crystal & symmetry & system & theory & remark & result \\
\hline
TaWTi6C8 & P2/m & - & PBEsol & - & electronic DOS in a window of about ±0.4 eV centered on the Fermi energy 0.264 states/eV per atom \\
trigonal WSiC2 & P3m1, #156 & -1.5% strain applied along the [11-20] axis & PBE & - & electronic DOS in a window of about ±0.4 eV centered on the Fermi energy 0.334 states/eV per atom \\
trigonal CrZrTiN3 & P3m1, #156 & - & PBE & - & electronic DOS in a window of about ±0.4 eV centered on the Fermi energy 0.341 states/eV per atom; highest spin moment of any atom 1.998 μ_B \\
trigonal PtSeTe & P3m1, #156 & P3m1 ordering, 100% unlike pairs & r2SCAN+rVV10 & - & electronic DOS in a window of about ±0.4 eV centered on the Fermi energy 0.278 states/eV per atom \\
FeCoPdNi & Pmm2 & on the lattice of FePtPdNi & PBEsol & - & electronic DOS in a window of about ±0.4 eV centered on the Fermi energy 0.973 states/eV per atom; spin polarization near the Fermi level -63.33 %; highest spin moment of any atom 3.155 μ_B \\
trigonal Ge2C & P3m1, #156 & - & PBEsol & - & electronic DOS in a window of about ±0.4 eV centered on the Fermi energy 0.148 states/eV per atom \\
NbZr3O8 & Pmm2 & - & SCAN & doubtful & electronic DOS in a window of about ±0.4 eV centered on the Fermi energy 0.305 states/eV per atom \\
BiPd & Cmc21 & +0.5% uniaxial strain along [100] & LAK & - & electronic DOS in a window of about ±0.4 eV centered on the Fermi energy 0.443 states/eV per atom \\
rhombohedral Co3RuSi8 & R-3m, #166 & at a pressure of 8 GPa & PBEsol & - & electronic DOS in a window of about ±0.4 eV centered on the Fermi energy 0.331 states/eV per atom \\
orthorhombic NbTaN2 & Pmm2, #25 & - & PBEsol & - & electronic DOS in a window of about ±0.4 eV centered on the Fermi energy 0.092 states/eV per atom \\
Cd3Cu3S5Se & Cm & - & PBEsol & - & electronic DOS in a window of about ±0.4 eV centered on the Fermi energy 0.560 states/eV per atom \\
hexagonal Al3Hf2C4 & P63/mmc, #194 & +5.4% shear, axes [0001] and [1-100] & r2SCAN+SOC & - & electronic DOS in a window of about ±0.4 eV centered on the Fermi energy 0.096 states/eV per atom \\
Tl2Pb2CuO6 & I4/mmm & - & PBE & - & electronic DOS in a window of about ±0.4 eV centered on the Fermi energy 0.092 states/eV per atom \\
trigonal HfTi2CN2 & P3m1, #156 & +1% strain applied along the [0001] axis & rSCAN & - & electronic DOS in a window of about ±0.4 eV centered on the Fermi energy 0.335 states/eV per atom \\
CuZn2O3 & P3m1 & - & r2SCAN & doubtful & electronic DOS in a window of about ±0.4 eV centered on the Fermi energy 0.335 states/eV per atom; spin polarization near the Fermi level -77.81 % \\
hexagonal Ti3C2Al & P63/mmc, #194 & - & PBE & - & electronic DOS in a window of about ±0.4 eV centered on the Fermi energy 0.319 states/eV per atom \\
monoclinic NbHf5N6 & C2/m, #12 & ε_biax = +0.75% in the (001) plane & LDA & - & electronic DOS in a window of about ±0.4 eV centered on the Fermi energy 0.300 states/eV per atom \\
monoclinic W3TaS7Te & Cm, #8 & - & PBEsol & - & electronic DOS in a window of about ±0.4 eV centered on the Fermi energy 0.234 states/eV per atom \\
trigonal ReMo2ZrS8 & P3m1, #156 & ε_biax = -2.4% in the (0001) plane & optB88-vdW & - & electronic DOS in a window of about ±0.4 eV centered on the Fermi energy 0.319 states/eV per atom \\
Ge3Ga2Te6 & R3m & - & rev-vdW-DF2 & - & electronic DOS in a window of about ±0.4 eV centered on the Fermi energy 0.317 states/eV per atom \\
monoclinic NiTiHf2Si8 & Pm, #6 & ε_biax = +4.5% in the (001) plane & PBEsol & - & electronic DOS in a window of about ±0.4 eV centered on the Fermi energy 0.338 states/eV per atom; energy relative to the unstrained structure 29.28 meV/atom; average of the two in-plane principal stresses (tension taken as positive) 6.681 GPa \\
SnPt3SSe7 & Pm & - & optB88-vdW & - & electronic DOS in a window of about ±0.4 eV centered on the Fermi energy 0.211 states/eV per atom \\
HfVO4 & Pc & - & PBEsol & - & electronic DOS in a window of about ±0.4 eV centered on the Fermi energy 0.360 states/eV per atom; spin polarization near the Fermi level 96.03 %; highest spin moment of any atom 0.988 μ_B \\
Hf2Ti2AlN3 & P-3m1 & -0.75% biaxial strain in the (0001) plane & PBE & - & electronic DOS in a window of about ±0.4 eV centered on the Fermi energy 0.282 states/eV per atom \\